Calculated properties

* clean (-111) face of HfO2 in the monoclinic phase, surface Hf atom (bonded to 6 O, and to F of the adsorbate; 1.1 Å below the adsorbate-free surface's top heavy atom) beside intact adsorbed ClF3, surface coverage 0.76 nm⁻²: PBEsol ΔSCF on r²SCAN+rVV10 geometries (remark: its lab check passed, but had no case like this; at best metastable, as a reacted form is lower; less sure for a transition metal in a compound) core-level Hf 4f7/2 binding-energy shift (relative to the substrate's own line) 0.26 eV